Computed values

Within DFT-r2SCAN, Al6AuLa in P4/mmm is found to have an imaginary part of the interband dielectric function at 3 eV of 24 and an imaginary part of the interband dielectric function at 5 eV of 5.5.
Within DFT-r2SCAN, Ga2Pt4Sr3 in C2/m is found to have an imaginary part of the interband dielectric function at 3 eV of 11 and an imaginary part of the interband dielectric function at 5 eV of 5.1.
Within DFT-r2SCAN, Mg2Au4Zn in C2/m is found to have an imaginary part of the interband dielectric function at 0.5 eV of 92, an imaginary part of the interband dielectric function at 0.75 eV of 53, an imaginary part of the interband dielectric function at 1 eV of 33, an imaginary part of the interband dielectric function at 1.25 eV of 28, an imaginary part of the interband dielectric function at 1.5 eV of 21 and an imaginary part of the interband dielectric function at 2 eV of 11.
Within r2SCAN+rVV10, CaSb2 in Cmcm is found to have an imaginary part of the interband dielectric function at 3 eV of 13 and an imaginary part of the interband dielectric function at 5 eV of 7.1.
Within DFT-r2SCAN, MgPd2Cu2 in C2/m is found to have an imaginary part of the interband dielectric function at 0.5 eV of 56, an imaginary part of the interband dielectric function at 0.75 eV of 22, an imaginary part of the interband dielectric function at 1 eV of 12, an imaginary part of the interband dielectric function at 1.25 eV of 13, an imaginary part of the interband dielectric function at 1.5 eV of 13 and an imaginary part of the interband dielectric function at 2 eV of 13.
PdHf2Sb in P21/m was studied in DFT-r2SCAN, where its imaginary part of the interband dielectric function at 3 eV equals 13 and its imaginary part of the interband dielectric function at 5 eV equals 11.
Ni9CrTi2 in P4/mmm was studied in DFT-r2SCAN, where its imaginary part of the interband dielectric function at 0.5 eV equals 36, its imaginary part of the interband dielectric function at 0.75 eV equals 31, its imaginary part of the interband dielectric function at 1 eV equals 42, its imaginary part of the interband dielectric function at 1.25 eV equals 49, its imaginary part of the interband dielectric function at 1.5 eV equals 45 and its imaginary part of the interband dielectric function at 2 eV equals 47.
InCu2Ca2 in Cmmm was studied in DFT-r2SCAN, where its imaginary part of the interband dielectric function at 3 eV equals 7.0 and its imaginary part of the interband dielectric function at 5 eV equals 3.7.
Within DFT-r2SCAN, Pd3FeSc4 in P4/mmm is found to have an imaginary part of the interband dielectric function at 0.5 eV of 37, an imaginary part of the interband dielectric function at 0.75 eV of 24, an imaginary part of the interband dielectric function at 1 eV of 25, an imaginary part of the interband dielectric function at 1.25 eV of 19, an imaginary part of the interband dielectric function at 1.5 eV of 14 and an imaginary part of the interband dielectric function at 2 eV of 8.8.
Within DFT-r2SCAN, CoTiB in Pnma is found to have an imaginary part of the interband dielectric function at 3 eV of 18 and an imaginary part of the interband dielectric function at 5 eV of 11.
K3AgAu2Cl9 in P-3m1 was studied in r2SCAN+rVV10, where its imaginary part of the interband dielectric function at 0.5 eV equals 56, its imaginary part of the interband dielectric function at 0.75 eV equals 16, its imaginary part of the interband dielectric function at 1 eV equals 9.1, its imaginary part of the interband dielectric function at 1.25 eV equals 4.1, its imaginary part of the interband dielectric function at 1.5 eV equals 1.8 and its imaginary part of the interband dielectric function at 2 eV equals 0.88.
Within DFT-r2SCAN, RhLaGe in P21/c is found to have an imaginary part of the interband dielectric function at 0.5 eV of 35, an imaginary part of the interband dielectric function at 0.75 eV of 27, an imaginary part of the interband dielectric function at 1 eV of 28, an imaginary part of the interband dielectric function at 1.25 eV of 25, an imaginary part of the interband dielectric function at 1.5 eV of 22 and an imaginary part of the interband dielectric function at 2 eV of 23.
Zn2Co2Cr in I4/mmm was studied in DFT-r2SCAN, where its imaginary part of the interband dielectric function at 0.5 eV equals 38, its imaginary part of the interband dielectric function at 0.75 eV equals 31, its imaginary part of the interband dielectric function at 1 eV equals 29, its imaginary part of the interband dielectric function at 1.25 eV equals 27, its imaginary part of the interband dielectric function at 1.5 eV equals 22 and its imaginary part of the interband dielectric function at 2 eV equals 32.
In4AuPt in P4/mmm was studied in DFT-r2SCAN, where its imaginary part of the interband dielectric function at 0.5 eV equals 39, its imaginary part of the interband dielectric function at 0.75 eV equals 27, its imaginary part of the interband dielectric function at 1 eV equals 21, its imaginary part of the interband dielectric function at 1.25 eV equals 15, its imaginary part of the interband dielectric function at 1.5 eV equals 10 and its imaginary part of the interband dielectric function at 2 eV equals 9.3.
ZnPt2Mn in P4/mmm was studied in DFT-r2SCAN, where its imaginary part of the interband dielectric function at 0.5 eV equals 69, its imaginary part of the interband dielectric function at 0.75 eV equals 42, its imaginary part of the interband dielectric function at 1 eV equals 35, its imaginary part of the interband dielectric function at 1.25 eV equals 25, its imaginary part of the interband dielectric function at 1.5 eV equals 21 and its imaginary part of the interband dielectric function at 2 eV equals 20.
MnTiSc2Si2 in P-4m2 was studied in DFT-r2SCAN, where its imaginary part of the interband dielectric function at 3 eV equals 13 and its imaginary part of the interband dielectric function at 5 eV equals 7.7.
Within DFT-r2SCAN, Pd5BaSb2 in Immm is found to have an imaginary part of the interband dielectric function at 3 eV of 8.6 and an imaginary part of the interband dielectric function at 5 eV of 5.5.
CrMo2Ta in P4mm was studied in DFT-r2SCAN, where its imaginary part of the interband dielectric function at 0.5 eV equals 76, its imaginary part of the interband dielectric function at 0.75 eV equals 44, its imaginary part of the interband dielectric function at 1 eV equals 40, its imaginary part of the interband dielectric function at 1.25 eV equals 39, its imaginary part of the interband dielectric function at 1.5 eV equals 32 and its imaginary part of the interband dielectric function at 2 eV equals 28.
SrGa2Al2 in P4/nmm was studied in DFT-r2SCAN, where its imaginary part of the interband dielectric function at 3 eV equals 23 and its imaginary part of the interband dielectric function at 5 eV equals 4.5.
CuTa2Se6 in C2/m was studied in r2SCAN+rVV10, where its imaginary part of the interband dielectric function at 3 eV equals 7.5 and its imaginary part of the interband dielectric function at 5 eV equals 12.
Hf2ZrMo in P4/mmm was studied in DFT-r2SCAN, where its imaginary part of the interband dielectric function at 0.5 eV equals 63, its imaginary part of the interband dielectric function at 0.75 eV equals 59, its imaginary part of the interband dielectric function at 1 eV equals 33, its imaginary part of the interband dielectric function at 1.25 eV equals 21, its imaginary part of the interband dielectric function at 1.5 eV equals 24 and its imaginary part of the interband dielectric function at 2 eV equals 15.
Sn4NbHf in I4/mcm was studied in DFT-r2SCAN, where its imaginary part of the interband dielectric function at 3 eV equals 18 and its imaginary part of the interband dielectric function at 5 eV equals 12.
Within r2SCAN+rVV10, Bi5Ba in Immm is found to have an imaginary part of the interband dielectric function at 0.5 eV of 99, an imaginary part of the interband dielectric function at 0.75 eV of 60, an imaginary part of the interband dielectric function at 1 eV of 45, an imaginary part of the interband dielectric function at 1.25 eV of 35, an imaginary part of the interband dielectric function at 1.5 eV of 24 and an imaginary part of the interband dielectric function at 2 eV of 19.
Within r2SCAN+rVV10, AgSrAs in I41md is found to have an imaginary part of the interband dielectric function at 0.5 eV of 1.1, an imaginary part of the interband dielectric function at 0.75 eV of 1.6, an imaginary part of the interband dielectric function at 1 eV of 2.5, an imaginary part of the interband dielectric function at 1.25 eV of 3.3, an imaginary part of the interband dielectric function at 1.5 eV of 5.2 and an imaginary part of the interband dielectric function at 2 eV of 13.